Computed values

When ordered Cs0.5K0.5BiO3 (space group Fm-3m) is calculated with MACE-MPA-0 (machine-learned potential), the formation energy from the elements is -1.18 eV per atom.

We ran PBE+D3(BJ) on CuGaSTe (space group Pm) and found that its formation energy from the elements is -0.14 eV per atom.

When AgSe3 (space group Im-3m) is calculated with revPBE+D3(BJ), the formation energy from the elements is -0.01 eV per atom.

When AgSn2 (space group Fm-3m) is calculated with PBE, the formation energy from the elements is 0.04 eV per atom.

When SnPtS2Te2 (space group P2/m) is calculated with r2SCAN+rVV10 (remark: doubtful: it includes the strain energy of another functional's geometry), the formation energy from the elements is -0.41 eV per atom.

When ordered In0.5Ga0.5As (space group Pmc21) is calculated with r²SCAN (remark: doubtful: it includes the strain energy of another functional's geometry), the formation energy from the elements is -0.40 eV per atom.

When Cs3RbWSeO6 (space group P3) is calculated with PBE (remark: doubtful: it includes the strain energy of another functional's geometry), the formation energy from the elements is -1.60 eV per atom.

When a sheet of Ge2P2Te (space group P-3m1) (1 layer) is calculated with PET-OMAD-S (machine-learned potential) (remark: doubtful: it includes the strain energy of another functional's geometry), the formation energy from the elements is 0.17 eV per atom.

Experiment gives InSe (phase not stated) a formation enthalpy of -28 kcal/mol (298 K). We ran rVV10 on beta-indium monoselenide (space group P63/mmc) and found that its formation energy from the elements is -0.48 eV per atom.

When Fe2GaN (space group P21) is calculated with PET-OMat-S (machine-learned potential), the formation energy from the elements is 0.08 eV per atom.

As measured, Fe2O3 (α, R-3c) has a formation enthalpy of -824.2 kJ/mol (298 K). We ran PBE on Fe2O3 (space group R-3c) (remark: doubtful: it includes the strain energy of another functional's geometry) and found that its formation energy from the elements is -1.12 eV per atom.

When ordered Sn0.125Ge0.125Si0.75O2 (space group C2/m) is calculated with PBEsol, the formation energy from the elements is -2.42 eV per atom.